Simulation summary

At the HSE06 on r²SCAN geometries level, a Ga atom (bonded to 4 O; 3.28 Å from the defect) at interstitial H (charge +1; as a hydroxyl; nearest metals Ga at 2.4 Å, In at 2.7 Å, Ga at 3.3 Å, Zn at 3.5 Å and Ga at 3.7 Å) in amorphous InGaZnO4 of low density (4.75 g/cm³) (remark: such values missed their lab check; a learned potential made the glass) shows a gallium-71 quadrupolar coupling C_Q of -9.2 MHz.